near-interface Ge dangling bond (Ge_3 back-bonds) with added OH, GeO2 on Ge(001), 1.5 angstroms inside the germanium from interface 2; DFT (r2SCAN) (remark: one site in one model; shallow levels aren't counted; a lower structure may be missing); stable charge state throughout the Ge band gap: 0.00 e
near-interface Ge dangling bond (Ge_3 back-bonds) with added SH, Al2O3 on Ge(001), 0.5 Å into the germanium from its lower (001) interface with Al2O3 (interface 2); hybrid DFT (HSE06) (remark: one site in one model; shallow levels aren't counted; a lower structure may be missing); stable charge state throughout the Ge band gap: 0.00 e